transition-state theory on HSE06-D3(BJ)//r²SCAN+rVV10 run on amorphous SiO2 with 4.1×10¹⁴ OH/cm², bis(ethylcyclopentadienyl)ruthenium adsorbed on a full inhibitor layer of 1,3-dimethylimidazol-2-ylidene (bound by IMe + H* → C5H9N2*; 0.7 per nm²), cell footprint 1.45 nm² (remark: not checked against measurements; one patch of a glass that a learned potential made; the slab has a lower form; with estimated vibrations) finished: Ea(molecular desorption, 250 °C) in the Arrhenius rate law = 1.03 eV, decadic logarithm of the molecular desorption rate constant in s⁻¹ at 150 °C = 6.0, decadic logarithm of the molecular desorption rate constant in s⁻¹ at 250 °C = 8.3, decadic logarithm of the molecular desorption rate constant in s⁻¹ at 350 °C = 9.9
transition-state theory on ωB97M-V//r²SCAN+rVV10 run on amorphous Si3N4 surface with 4.3 NH2 nm⁻² and 4.3 NH nm⁻², benzaldehyde adsorbed, cell footprint 1.16 nm² (remark: not checked against measurements; one patch of a glass that a learned potential made; the slab has a lower form) finished: Ea(molecular desorption, 250 °C) in the Arrhenius rate law = 0.73 eV, decadic logarithm of the molecular desorption rate constant in s⁻¹ at 150 °C = 8.5, decadic logarithm of the molecular desorption rate constant in s⁻¹ at 250 °C = 10.2, decadic logarithm of the molecular desorption rate constant in s⁻¹ at 350 °C = 11.3, decadic logarithm of the molecular desorption rate constant in s⁻¹ at 450 °C = 12.1
transition-state theory on rev-vdW-DF2//r²SCAN+rVV10 run on bare (110) face of tungsten, MoCl5 adsorbed on a full inhibitor layer of trimethoxy(phenyl)silane (bound by SiPh(OMe)3 → SiC9H13O3* + ½ H2; 1.3 per nm²), cell footprint 1.48 nm² (remark: not checked against measurements; with estimated vibrations) finished: Ea(molecular desorption, 400 °C) in the Arrhenius rate law = 2.93 eV, decadic logarithm of the molecular desorption rate constant in s⁻¹ at 250 °C = -9.6, decadic logarithm of the molecular desorption rate constant in s⁻¹ at 400 °C = -3.3, decadic logarithm of the molecular desorption rate constant in s⁻¹ at 550 °C = 0.7
transition-state theory on optB88-vdW//r²SCAN+rVV10 run on amorphous Al2O3 with 7.2 OH per nm², MoO2Cl2 adsorbed on a full inhibitor layer of methanesulfonic acid (bound by MeSO3H + OH* → CH3SO3* + H2O; 3.6 per nm²), 1.11 nm² cell (remark: not checked against measurements; one patch of a glass that a learned potential made; the slab has a lower form; with estimated vibrations) finished: Ea(molecular desorption, 400 °C) in the Arrhenius rate law = 0.79 eV, decadic logarithm of the molecular desorption rate constant in s⁻¹ at 250 °C = 9.7, decadic logarithm of the molecular desorption rate constant in s⁻¹ at 400 °C = 11.4, decadic logarithm of the molecular desorption rate constant in s⁻¹ at 550 °C = 12.5
transition-state theory on r²SCAN+rVV10 run on amorphous HfO2 with 6.7×10¹⁴ OH/cm², dimethylbis(methylcyclopentadienyl)hafnium adsorbed, cell footprint 1.19 nm² (remark: not checked against measurements; crowded by its periodic images; one patch of a glass that a learned potential made) finished: Ea(molecular desorption, 250 °C) in the Arrhenius rate law = 1.30 eV, log10 A (s⁻¹), molecular desorption, 250 °C = 18.1, decadic logarithm of the molecular desorption rate constant in s⁻¹ at 150 °C = 2.6, decadic logarithm of the molecular desorption rate constant in s⁻¹ at 250 °C = 5.5, decadic logarithm of the molecular desorption rate constant in s⁻¹ at 350 °C = 7.5, decadic logarithm of the molecular desorption rate constant in s⁻¹ at 450 °C = 9.0
transition-state theory on r²SCAN+rVV10 run on bare (0001) face of ruthenium, HfCl4 adsorbed on a full inhibitor layer of thiophene (bound by thiophene → C4H4S*; 2.5 per nm²), less one molecule per cell,, cell footprint 1.57 nm² (remark: not checked against measurements; with estimated vibrations) finished: Ea(molecular desorption, 250 °C) in the Arrhenius rate law = 1.77 eV, log10 A (s⁻¹), molecular desorption, 250 °C = 17.6, decadic logarithm of the molecular desorption rate constant in s⁻¹ at 150 °C = -3.5, decadic logarithm of the molecular desorption rate constant in s⁻¹ at 250 °C = 0.5, decadic logarithm of the molecular desorption rate constant in s⁻¹ at 350 °C = 3.3
transition-state theory on r²SCAN+rVV10 run on clean (001) surface of C54-TiSi2, dicarbonyl(cyclopentadienyl)(ethyl)ruthenium adsorbed, cell footprint 1.57 nm² (remark: not checked against measurements; includes a rearrangement of the surface; the adsorbed molecule has a nearly broken bond; the slab has a lower form) finished: Ea(molecular desorption, 250 °C) in the Arrhenius rate law = 2.85 eV, log10 A (s⁻¹), molecular desorption, 250 °C = 22.4, decadic logarithm of the molecular desorption rate constant in s⁻¹ at 150 °C = -11.6, decadic logarithm of the molecular desorption rate constant in s⁻¹ at 250 °C = -5.0, decadic logarithm of the molecular desorption rate constant in s⁻¹ at 350 °C = -0.7, decadic logarithm of the molecular desorption rate constant in s⁻¹ at 450 °C = 2.5
transition-state theory on rev-vdW-DF2//r²SCAN+rVV10 run on TiN(111) + 1 ML O (next-layer N sites) + 1/3 ML H (on O), HfCl4 adsorbed, cell footprint 0.93 nm² (remark: not checked against measurements; includes a surface proton's move) finished: Ea(molecular desorption, 250 °C) in the Arrhenius rate law = 1.09 eV, decadic logarithm of the molecular desorption rate constant in s⁻¹ at 150 °C = 5.1, decadic logarithm of the molecular desorption rate constant in s⁻¹ at 250 °C = 7.6, decadic logarithm of the molecular desorption rate constant in s⁻¹ at 350 °C = 9.2, decadic logarithm of the molecular desorption rate constant in s⁻¹ at 450 °C = 10.4